Computed values

gaseous SnH3(NCO), name: trihydrido(isocyanato)tin
functional: ωB97X-D3(BJ)
distance from the tin centre to a ligand hydrogen atom: 1.693 Å
interatomic distance d(Sn-N): 2.022 Å
hydrogen–tin–hydrogen angle: 113 degrees
minimum bond angle θ(H–Sn–N): 105 degrees
max. bond angle H-Sn-N: 107 degrees